monoclinic ordered Ga0.625Al0.375N (Cm, monoclinic), ordered Cm structure with 50% unlike-atom pairs by HSE06@PBE -> computed smallest direct gap 3.990 eV
rhombohedral ZnAu2PbSn2 (R3m, rhombohedral) by DFT (PBEsol) -> volume 23.7 Å³ per atom
hexagonal LuYIr6B4 (P6/mmm, hexagonal) by PET-OMAD-S (machine-learned potential) (remark: without LO-TO splitting) -> top optical phonon 737 cm⁻¹
VIr3 (Pm-3m) by revPBE -> density of states within about 0.2 eV of the Fermi level 0.581 states/eV per atom, mean Fermi velocity 4.540 10⁵ m/s